- AsCu3S4 [P-43m], Se dopant on a S site, 1 out of 16: r²SCAN unit-cell parameter a 5.276 angstrom, average nearest-neighbor distance at the 4-coordinate dopant site 2.399 angstrom, lattice volume change on a per-atom basis 1.104 %
- InLaNi [P31m], Pd dopant on a Ni site (6-fold site), 1 out of 9: r²SCAN unit-cell parameter a 7.615 angstrom, lattice parameter c 4.048 angstrom, average nearest-neighbor distance at the 6-coordinate dopant site 2.795 angstrom, lattice volume change on a per-atom basis 1.041 %